According to LAK on r2SCAN geometries, an O atom (bonded to 2 In and 1 Ga at 1.83 to 2.21 Å) in amorphous InGaZnO4 of low density (4.75 g/cm³) (defect-free, quenched sample 8) (remark: such values missed their lab check; a learned potential made the glass) has a quadrupole coupling C_Q of ¹⁷O of 4.69 MHz. At the HSE06-D3//r2SCAN+rVV10 level, AlHMe2 adsorbed on α-quartz SiO2(0001) with 9.7 geminal silanols per nm² (associative (non-dissociative) adsorption at 0.70 nm⁻²) (remark: the same calculation in r2SCAN+rVV10 missed its lab check; counts from the monomer, though the vapour can be largely dimers) shows an adsorption energy (negative if bound) of -1.22 eV. At the r2SCAN on r2SCAN+rVV10 geometries level, an N atom (in C9H24HfN3; bonded to 2 C and Hf; one of 2 alike) of the adsorbed product of the step O-H* + Hf(NEtMe)4 → O-Hf(NEtMe)3* + HNEtMe on hydroxylated m-HfO₂(001) slab with 7.6 bridge-bonded OH per nm² of surface (surface coverage 0.95 nm⁻²) (remark: the product may have lower forms) shows a Bader charge of N (ground state) of -1.30 e, a Bader charge of N (with the core hole, counting its charge) of -1.20 e, an adsorbate's gain of Bader electrons with the core hole (which overstates the charge transfer) of 0.16 and a range of the initial-state N 1s shifts over the like atoms (highest less lowest) of 0.15 eV. According to PBEsol, an isolated Co adatom on Ru(0001) with 25% Sn in the top layer (remark: the added element's arrangement is assumed) has a distance to the nearest Ru atom (at the easiest hop's saddle) of 2.18 Å, a height above the clean surface's outermost atom (at the easiest hop's saddle) of 1.37 Å, a Bader charge (at the easiest hop's saddle) of 0.07 e and a magnitude of its Hirshfeld spin moment (at the easiest hop's saddle) of 1.59 μB. At the DD-r2SCAN level, a Ge-on-Hf substitution (Ge_Hf) in ordered Hf₀.₅Zr₀.₅O₂ (Pc, #7) (alloy with ordered site occupancies, energetically preferred defect structure taken separately for each charge) (remark: not checked against measurements) shows a transition level above valence band (+1/0) of 1.06 eV, a pressure coefficient of the transition level's height above the valence band (+1/0) of -7 meV/GPa and a pressure coefficient of the transition level's depth below the conduction band (+1/0) of 20 meV/GPa. At the HSE06+D3(BJ)//r2SCAN+rVV10 level, Bi_2 cluster on Si(100)-(2×1) with H on both dimer atoms, one apiece (most stable configuration found, no reaction with the surface) (remark: the same calculation in r2SCAN+rVV10 missed its lab check) shows a binding energy per atom against free atoms (positive if bound) of 1.45 eV. According to RPBE//rev-vdW-DF2, the elementary step CHCHCHCH* + * → CHCHCHC* + H* on Mo(110) (remark: not checked against measurements) has a reaction energy (each species adsorbed separately) of -0.35 eV. At the ωB97M-V//ωB97X-D3(BJ) level, the reaction HfF₄(AsH₃)(g) → HfF₄(g) + AsH₃(g) (remark: not checked against measurements) shows a bond dissociation energy at 0 K of 0.31 eV.